Crystal, Symmetry, System, Functional, Remark, Result, expt.
AlYAg₂, "Fm-3m, cubic", -, LDA, -, elastic constant C44 29.65 GPa; Poisson's ratio (Hill average) 0.401; longitudinal speed of sound in a polycrystal 4.397 km/s; transverse speed of sound in a polycrystal 1.789 km/s; elastic Debye temperature 228.3 K, -
Mg₃BN₃, "P4/mmm, tetragonal", under biaxial strain of +2% in the (001) plane, HSE06, -, strain normal to the (001) plane -0.712 %, -
BaTiO3, Amm2, +3% shear strain between [010] and [100], vdW-DF-C09, -, mean electron effective mass 0.66 m_e, BaTiO3 (P4mm): electron mass = 6.5 m_e (n-type)
Nb₆Fe₇, "R-3m, rhombohedral", under an applied pressure of 4 GPa, HISS, -, net magnetic moment 1.25 μB/atom, -
Sc6Bi2SbSe3, C2/m, -, PBEsol, -, formation energy -1.23 eV/atom, -
ZrCu₆Al, "P4/mmm, tetragonal", -, r2SCAN+SOC, -, formation energy -0.06 eV/atom, -
Ca4Zn2N2BiSb, P4/mmm, -, r2SCAN, -, density of states within about 0.2 eV of the Fermi level 0.093 states/eV per atom, -
ZrSiC₂, "P6₃mc, hexagonal", -, PBEsol, without LO-TO splitting, highest zone-center phonon frequency 799 cm-1, -